Within r2SCAN on r2SCAN+rVV10 geometries, a surface W atom (bonded to O and 10 W, and to Cl of the adsorbate; 1.2 Å below the adsorbate-free surface's top heavy atom; one of 3 alike) beside reacted HfCl4 (split into Cl3Hf (on O and W) and Cl (on W)) on W(110)-(2×1) with 0.5 ML of O in threefold hollow sites (adsorbate coverage of 0.88 per nm²) (remark: other products may be lower) is found to have a net Bader charge of the tungsten atom in the ground state of 0.49 e, a Bader charge of W with the core hole (hole charge included) of -0.06 e and a spread of the W 4f7/2 initial-state shifts across like atoms (highest minus lowest) of 0.13 eV.

A W atom (bonded to 4 N, and to O of the surface) of intact adsorbed W(NtBu)2(NMe2)2 on amorphous Al2O3 surface with OH at an areal density of 7.2 nm⁻² (adsorbate coverage of 0.45 per nm²) was studied in r2SCAN on r2SCAN+rVV10 geometries (remark: one small patch, and a learned potential made the glass; the surface is metastable, as it has a lower form; at best metastable, as a reacted form is lower), where its net Bader charge of the tungsten atom in the ground state equals 2.43 e, its Bader charge of W with the core hole (hole charge included) equals 2.18 e and its Bader electrons gained by the adsorbate upon core-hole creation (overestimates the charge transfer) equals 0.15.

W_i migration in Mo3Si (Pm-3n, cubic) was studied in r2SCAN, where its q_Bader(W) at the transition state equals 0.09 e, its magnetic moment of W at the transition state equals 0 μB, its transition-state relaxation volume equals 27.6 Å³, its shortest W-Mo interatomic distance at the saddle point equals 2.45 Å and its shortest W-Si interatomic distance at the saddle point equals 2.65 Å.

Within r2SCAN, a single interstitial W atom in a-Al3O3N (charge +1 e, most stable site in each amorphous cell, cell-averaged) (remark: a learned potential made the glass) is found to have a Bader charge of W of 0.66 e and a N↑ − N↓ of 3 μB.

Within r2SCAN, a W atom (bonded to 2 O at 2.06 to 2.14 Å, 1 N at 2.13 Å and 6 W at 2.69 to 3.24 Å; bonded to the added N; in the electrode's outer plane) at N on O's site (1.2 Å outside the electrode's outer plane) in a stack of W(110)/a-Al2O3/W(110) stack with 6.2 extra O atoms per nm² (remark: one small model of the interface; the stack has a lower, rebuilt form) is found to have a ground-state net Bader charge on the tungsten atom of 0.94 e.

a single interstitial W atom in a-Mo2C (relaxation started from the biggest holes in the network, averaged over sites) was studied in r2SCAN (remark: a learned potential made the glass), where its net atomic charge of W at its resting site from Bader analysis equals 0.64 e, its VB(W), relaxed site equals 14.5 Å³, its magnetic moment of W at rest equals 0 μB and its nearest-neighbour distance from W at its equilibrium position equals 2.06 Å.

Within r2SCAN, a W atom (bonded to 1 O at 2.29 Å and 11 W at 2.72 to 3.32 Å; 2.9 Å from the defect's centre; 1.4 Å into the electrode from the electrode's outer plane that the polarization points towards) at a W vacancy (in the electrode's outer plane that the polarization points towards) in a stack of W(001)/Hf0.5Zr0.5O2 (orthorhombic)/W(001) + 6.0 O/nm² (remark: one small model of the interface; the stack has a lower, rebuilt form; includes a wider rearrangement of the stack; atoms move off their sites) is found to have a ground-state net Bader charge on the tungsten atom of 0.30 e.

The complex formed by La incorporated on the Hf sublattice and W incorporated on the Hf sublattice in ZrHfO4 (Pc, monoclinic) (polar orthorhombic phase, Hf and Zr in alternate (001) planes, charge +1, atom: W with 7 O at 1.81 to 2.23 Å, part of the defect) was studied in r2SCAN, where its net Bader charge on W in the ground state equals 3.04 e.